At the SCAN level, monoclinic Ta2NbAsO10 in No. 8 shows a mean electron mass of 0.99 m_e.

At the DFT-PBEsol level, rhombohedral Au2AgSn in No. 160 (at the lattice parameters of Au2CuSn) shows a density of states within about 0.2 eV of the Fermi level of 0.297 states/eV per atom and a mean Fermi velocity of 10.96 10⁵ m/s.

According to DFT (LDA), hexagonal ZrNbGe2 in No. 187 (under 5 GPa pressure) has a density of states within about 0.2 eV of the Fermi level of 0.509 states/eV per atom and a mean Fermi velocity of 5.301 10⁵ m/s.

According to DFT-PBEsol, rhombohedral Al5Ga2P6As in No. 160 has a volume of 20.7 Å³/atom.

At the r2SCAN+D3(BJ) level, monoclinic C2H8FN4O4P in No. 9 (under 4.5 GPa pressure) (remark: without LO-TO splitting) shows a top optical phonon of 3666 cm-1.

According to revTPSS, hexagonal ZrMoS2Te2 in No. 187 has a density of states within about 0.2 eV of the Fermi level of 0.609 states/eV per atom.

At the WC level, tetragonal In3Sb2As in No. 139 (uniaxially strained by +1.6% along [110]) shows a density of states within about 0.2 eV of the Fermi level of 0.588 states/eV per atom.

At the DD-RSH-CAM level, orthorhombic MgLa2O4 in No. 64 shows a computed smallest direct gap of 5.877 eV.

At the PET-OMat-S (machine-learned potential) level, tetragonal PuPd2Si2 in No. 139 (under biaxial strain of +2.4% in the (110) plane) shows a volume of 17.7 Å³/atom.

According to OFR2, tetragonal CrPt6In in No. 123 (remark: doubtful: it includes the strain energy of another functional's geometry) has an energy of formation of -0.33 eV/atom.

At the DFT-r2SCAN level, tetragonal KTl2TaSe4 in No. 121 shows a hole mass (harmonic mean over directions) of 0.597 m_e, a shear modulus (Hill average) of 5.52 GPa, a Young's modulus (Hill average) of 15.18 GPa, an elastic constant C11 of 49.29 GPa and an elastic constant C12 of 8.72 GPa.

According to DFT-HSE06, O3-NaScO2 in No. 166 (under +6.75% shear between [0001] and [1-100]) has a computed band gap of 5.76 eV.